First-principles data

Q: What does SevenNet-l3i5 (machine-learned potential) give for TiIrO₄ (space group Cmmm, No. 65)?
A: The bulk elastic modulus is 233 GPa.

Q: What does PBE+D3(BJ) give for a nanosheet of InGaSe₂ (space group P3̄m1, No. 164) (number of layers: 1)?
A: The formation energy per atom is -0.4 eV/atom.

Task: estimate the LDA result for Si₂GeC (space group P4̄m2, No. 115).
Answer: average volume per atom 15 Å^3/atom

Q: What does PBEsol give for the V_{Sb}⁰ defect (next to 3 Se and 3 Te) in a sheet of BiSb₃Te₄Se₂ (20-site supercell) (remark: doubtful)?
A: The total spin magnetic moment of the cell is 0.000 μ_B and the maximum atom-resolved spin moment is 0.000 μ_B.

Task: estimate the PBEsol result for the (100) surface of CoPdGe (space group P4/nmm) (7.1 Å film).
Answer: electronic DOS in a window of about ±0.2 eV centered on the Fermi energy 1.057 states/eV per atom, degree of spin polarisation around E_F -59.92 % and maximum atom-resolved spin moment 1.025 μ_B

Q: What does PBEsol give for diamond cubic silicon(110) surface (space group Fd3̄m, No. 227) (film thickness: 5.8 Å, termination: H)?
A: The z_max − z_min of the non-H nuclei in the slab is 3.807 Å and the smallest separation between two non-hydrogen atoms is 2.341 Å.

Q: What does SevenNet-l3i5 (machine-learned potential) give for YLuTa₂O₈ (space group P2, No. 3)?
A: The polycrystalline shear modulus in the Voigt-Reuss-Hill approximation is 46.81 GPa, the modulus of elasticity (Hill average) is 117.1 GPa, the max. Γ phonon freq. (computed cell) is 791.5 cm-1, the ΔH_mix relative to YTaO₄ (P2/c) and LuTaO₄ (P2/c) is 3.983 meV atom⁻¹, the Voigt-Reuss-Hill Poisson ratio ν_VRH is 0.251 and the polycrystalline longitudinal sound velocity is 4.133 km s⁻¹.

Task: estimate the HSE06 result for Mg₂AsCl(112̄0) surface (space group R3m, No. 160) (10.9 Å thick film).
Answer: calculated bandgap 1.4 eV

Task: estimate the PBE+D3(BJ) result for a sheet of TiSn2Se6 (space group C2/m) (1 layer).
Answer: formation energy per atom -0.5 eV/atom

Q: What does PET-OMat-S+D3(BJ) (machine-learned potential) give for the Sc_{Sn} defect in SnSi₃C₄ (space group P3m1, No. 156) ((0001) biaxial strain ε_∥ = +1.5% (ordered-cell indexing), 1 of 4 sublattice sites)?
A: The energy of substitution is -0.8 eV.

Q: What does RPBE give for the (101̄1) face of In (indium) (space group R3̄m, No. 166) (8.6 Å thick film)?
A: The work function Φ is 3.8 eV.
Experiment gives In (I4/mmm) a work function of 4.09 eV (polycrystal, photoelectric effect).

Task: estimate the PBE result for the Sn_{Al} defect in AlSb (aluminum antimonide) (space group P3m1, No. 156) (1 out of 18) (remark: doubtful).
Answer: total spin magnetic moment of the cell 0.201 μ_B and maximum atom-resolved spin moment 0.017 μ_B

Task: estimate the PBE result for t-tellurium(0001) surface (4.0 Å thick film) (remark: doubtful: it includes the strain energy of another functional's geometry).
Answer: specific surface energy 0.5 J/m2

Q: What does LDA give for a nanosheet of Janus SnSSe (3-layer-thick film) (remark: doubtful)?
A: The E_vac − E_VBM is 5.9 eV.

Q: What does optB88-vdW give for the (111) face of Cs₂HfCl₆ (cesium hexachlorohafnate) (space group Fm3̄m, No. 225) (17.9 Å thick film) (remark: doubtful: it includes the strain energy of another functional's geometry)?
A: The specific surface energy is 0.2 J/m2.

Task: estimate the PBE result for the (10-10) surface of breithauptite (NiSb) (space group P63/mmc) (3.4 Å film).
Answer: electronic DOS in a window of about ±0.2 eV centered on the Fermi energy 1.167 states/eV per atom

Task: estimate the PBE result for HfZrO₄ (HZO) (space group Pban, No. 50) (remark: doubtful).
Answer: average bond length from Hf to its 4 closest atoms 2.073 Å

Q: What does SCAN give for InGa₂N₃(110) surface (space group Cmc2₁, No. 36) (9.9 Å thick film) (remark: doubtful: it includes the strain energy of another functional's geometry)?
A: The specific surface energy is 1.8 J/m2.

Q: What does LDA give for the (001) surface of rutile CrO2 (space group P42/mnm) (7.2 Å film)?
A: The net magnetic moment μ is 0.7 μ_B/atom.

Task: estimate the HSE06@PBE result for Cd₂PI(112̄0) surface (space group P3m1, No. 156) (8.7 Å thick film).
Answer: electron affinity (EA) 3.6 eV

Q: What does r²SCAN give for AlInGa₂Sb₄ (space group Pm, No. 6)?
A: The average volume per atom is 31 Å^3/atom.

Q: What does PET-MAD-S 1.6 (machine-learned potential) give for YSc₂Al₂N₅ (space group Immm, No. 71)?
A: The max. Γ phonon freq. (computed cell) is 751.8 cm-1.

Task: estimate the PBEsol result for NaMnP(100) surface (space group P4/nmm, No. 129) (9.3 Å thick film).
Answer: electronic DOS in a window of about ±0.2 eV centered on the Fermi energy 0.526 states/eV per atom, degree of spin polarisation around E_F -40.85 % and maximum atom-resolved spin moment 2.491 μ_B

Task: estimate the r²SCAN result for 2H-silicon carbide(101̄0) surface (film thickness: 10.7 Å, termination: H).
Answer: E_vac − E_VBM 5.1 eV